DFT results

RPBE on rescaled rev-vdW-DF2 geometries gives one Cu atom filling a monovacancy 5.2 Å beneath the Rh(110) surface (remark: the same calculation in rev-vdW-DF2 missed its lab check on pure metals) a substitution energy of Cu for Rh relative to bulk Cu and bulk Rh of 0.25 eV.
r2SCAN+rVV10 on rescaled rev-vdW-DF2 geometries gives the Al_Si defect in the terminating Si plane of the C54 TiSi2(111) surface (indexed with a < b < c) (remark: the same calculation in rev-vdW-DF2 missed its lab check on pure metals; the clean surface is partly reconstructed) a substitution energy of Al for Si relative to bulk Al and bulk Si of 0.32 eV and a segregation energy relative to the equivalent site 4.4 Å below the surface (negative if this site is favored) of 0.05 eV.
RPBE on rescaled rev-vdW-DF2 geometries gives In in place of one Si atom 0.3 Å below the Ni/Si-terminated NiSi(111) surface (axes b < a < c) (remark: the same calculation in rev-vdW-DF2 missed its lab check on pure metals) a substitutional incorporation energy (In source: gaseous InH3 minus 3/2 H2, Si sink: crystalline Si) of -1.70 eV and a segregation energy relative to the equivalent site 4.9 Å below the surface (negative if this site is favored) of -1.32 eV.
r2SCAN+rVV10 on rescaled rev-vdW-DF2 geometries predicts that the (112) slab of tetragonal WSi2 with one Al atom substituted at the W site 1.2 Å below its Si-terminated surface (remark: the same calculation in rev-vdW-DF2 missed its lab check on pure metals) has a substitution energy of Al for W relative to bulk Al and bulk W of 2.31 eV and a segregation energy relative to the equivalent site 5.1 Å below the surface (negative if this site is favored) of -0.15 eV.
RPBE on rescaled rev-vdW-DF2 geometries gives F in place of one Si atom in the top plane of the Co/Si-terminated CoSi(100) surface (F relaxes off the site) (remark: the same calculation in rev-vdW-DF2 missed its lab check on pure metals; the clean slab may be magnetic) a substitutional formation energy E_f (μ_F from gaseous HF minus 1/2 H2, μ_Si from bulk solid Si) of 1.68 eV.
BEEF-vdW on rescaled rev-vdW-DF2 geometries gives Al in place of one Si atom in the top plane of the Mo/Si-terminated tetragonal MoSi2(110) surface (remark: the same calculation in rev-vdW-DF2 missed its lab check on pure metals) a substitution energy of Al for Si relative to bulk Al and bulk Si of -0.26 eV and a segregation energy relative to the equivalent site 4.5 Å below the surface (negative if this site is favored) of -0.43 eV.
r2SCAN+rVV10 on rescaled rev-vdW-DF2 geometries predicts that Mo in place of one Al atom 2.2 Å below the Al/Ir-terminated IrAl(110) surface (remark: the same calculation in rev-vdW-DF2 missed its lab check on pure metals) has a substitution energy of Mo for Al relative to bulk Mo and bulk Al of 2.73 eV and a segregation energy relative to the equivalent site 4.4 Å below the surface (negative if this site is favored) of -1.05 eV.
RPBE on rescaled rev-vdW-DF2 geometries gives Nb in place of one W atom 4.4 Å below the W(110) surface (remark: the same calculation in rev-vdW-DF2 missed its lab check on pure metals) a substitution energy of Nb for W relative to bulk Nb and bulk W of -0.38 eV.
rev-vdW-DF2 gives Rh in place of one Al atom 2.1 Å below the Al/Ni-terminated NiAl(110) surface (remark: this method missed its lab check on pure metals) a substitution energy of Rh for Al relative to bulk Rh and bulk Al of 1.15 eV and a segregation energy relative to the equivalent site 4.2 Å below the surface (negative if this site is favored) of 0.04 eV.
rev-vdW-DF2 gives one N atom filling a monovacancy 3.6 Å beneath the Cu(100) surface (N displaced from the lattice site after relaxation) (remark: this method missed its lab check on pure metals) a substitutional incorporation energy (N source: gaseous NH3 minus 3/2 H2, Cu sink: crystalline Cu) of 3.46 eV and a segregation energy relative to the equivalent site 5.4 Å below the surface (negative if this site is favored) of -0.01 eV.
BEEF-vdW on rescaled rev-vdW-DF2 geometries gives a single Mg_Mo defect on a site 4.0 Å under the stepped (321) surface of Mo (remark: the same calculation in rev-vdW-DF2 missed its lab check on pure metals) a substitution energy of Mg for Mo relative to bulk Mg and bulk Mo of 0.78 eV.
BEEF-vdW on rescaled rev-vdW-DF2 geometries predicts that a stepped Ir(211) slab with one C-for-Ir substitution in its topmost atomic plane (C displaced from the lattice site after relaxation) (remark: the same calculation in rev-vdW-DF2 missed its lab check on pure metals) has a substitution energy of C for Ir (C referenced to gas-phase CH4 minus 2 H2, Ir to solid Ir) of 1.80 eV and a segregation energy relative to the equivalent site 4.6 Å below the surface (negative if this site is favored) of -2.45 eV.
RPBE on rescaled rev-vdW-DF2 geometries gives one rhodium atom incorporated on the ruthenium sublattice of RuAl at 4.3 Å below the aluminum-terminated (100) face (remark: the same calculation in rev-vdW-DF2 missed its lab check on pure metals) a substitution energy of Rh for Ru relative to bulk Rh and bulk Ru of -1.01 eV.
BEEF-vdW on rescaled rev-vdW-DF2 geometries gives one silver atom incorporated on the cobalt sublattice of CoSi2 at 0.7 Å below the silicon-terminated (111) face (Ag displaced from the lattice site after relaxation) (remark: the same calculation in rev-vdW-DF2 missed its lab check on pure metals; the thin clean slab is slightly more stable with its upper planes slid) an energy to replace one cobalt atom with silver, using solid silver and ferromagnetic solid cobalt as reservoirs of 1.61 eV and a segregation energy relative to the equivalent site 3.8 Å below the surface (negative if this site is favored) of -1.48 eV.
rev-vdW-DF2 predicts that P in place of one Al atom 5.5 Å below the Al-terminated γ-TiAl(110) surface (indices of the four-atom cell) (remark: this method missed its lab check on pure metals) has a substitutional incorporation energy (P source: gaseous PH3 minus 3/2 H2, Al sink: crystalline Al) of -0.83 eV.
rev-vdW-DF2 gives a single Ti_Ru defect on a site 3.9 Å under the stepped (10-15) surface of Ru (remark: this method missed its lab check on pure metals) a substitution energy of Ti for Ru relative to bulk Ti and bulk Ru of -1.22 eV.
rev-vdW-DF2 gives substitutional Cl at a lattice site 2.0 Å below the ferromagnetic Ni(111) surface (remark: this method missed its lab check on pure metals) a ΔE_sub for μ(Cl) = E(HCl gas) − ½ E(H2 gas) and μ(Ni) = E(FM solid Ni) of 2.88 eV and a segregation energy relative to the equivalent site 4.0 Å below the surface (negative if this site is favored) of -0.01 eV.
BEEF-vdW on rescaled rev-vdW-DF2 geometries predicts that Ag substituting for one Si atom at a depth of 0.4 Å in Si-terminated TaSi2(10-12) (remark: the same calculation in rev-vdW-DF2 missed its lab check on pure metals) has a substitution energy of Ag for Si relative to bulk Ag and bulk Si of 1.02 eV and a segregation energy relative to the equivalent site 4.2 Å below the surface (negative if this site is favored) of -1.53 eV.
rev-vdW-DF2 predicts that Ti in place of one N atom 0.8 Å below the N-terminated ε-TaN(10-11) surface (Ti displaced from the lattice site after relaxation) (remark: this method missed its lab check on pure metals) has a substitution energy (Ti taken from solid Ti, N returned to gaseous NH3 minus 3/2 H2) of 2.03 eV.
BEEF-vdW on rescaled rev-vdW-DF2 geometries gives one copper atom incorporated on the molybdenum sublattice of Mo3Si at 1.5 Å below the silicon-terminated (110) face (Cu displaced from the lattice site after relaxation) (remark: the same calculation in rev-vdW-DF2 missed its lab check on pure metals) a substitution energy of Cu for Mo relative to bulk Cu and bulk Mo of 1.28 eV and a segregation energy relative to the equivalent site 4.1 Å below the surface (negative if this site is favored) of -0.48 eV.
RPBE on rescaled rev-vdW-DF2 geometries predicts that one fluorine atom incorporated on the zirconium sublattice of ZrSi2 at 4.6 Å below the silicon-terminated (021) face (axes c < a < b, F relaxes off the site) (remark: the same calculation in rev-vdW-DF2 missed its lab check on pure metals) has a substitutional formation energy E_f (μ_F from gaseous HF minus 1/2 H2, μ_Zr from bulk solid Zr) of 4.77 eV.
BEEF-vdW on rescaled rev-vdW-DF2 geometries predicts that W substituting for one Si atom at a depth of 4.1 Å in Si-terminated NbSi2(10-12) (remark: the same calculation in rev-vdW-DF2 missed its lab check on pure metals) has a substitution energy of W for Si relative to bulk W and bulk Si of 2.41 eV.